DFT results

compound  space group  system  theory  remark  result
MnFe8Pt2Pd  Amm2, no. 38  -  MACE-MPA-0 (machine-learned potential)  not the ground state  volume per atom 13.1 A^3/atom
Cs2Te3  Cmc21  +1% uniaxial strain along [100]  HSE06@PBE  -  computed minimum vertical band gap 1.143 eV
GeBi6Te10  R-3m, no. 166  -  PET-MAD-S 1.6+D3(BJ) (machine-learned potential)  without LO-TO splitting  highest Γ-point phonon frequency 158 cm^-1
KSmO2  R-3m, no. 166  -  BEEF-vdW  -  net magnetization 1.25 μB/atom